formula; system; method; remark; log10(R_W(110)/R_SiO2) for uptake at 150 °C
bare W(110) versus amorphous SiO2 with 4.1 OH per nm²; "initial uptake of dichlorobis(cyclopentadienyl)hafnium after the inhibitor aniline (100 Pa; a layer with a one-molecule gap in each cell wherever it stays), precursor at 10 Pa"; transition-state theory on rev-vdW-DF2//r2SCAN+rVV10 (no better than guessing on published processes); "this method missed its lab check on sticking probabilities; first steps on ideal surfaces, not a film's selectivity; one patch of a glass that a learned potential made; the reference surface relaxed to a lower form; the slab has a lower form; this approach missed its lab check on selectivity; uptake on SiO2 may be too low; uptake on W(110) may be too high"; 3.9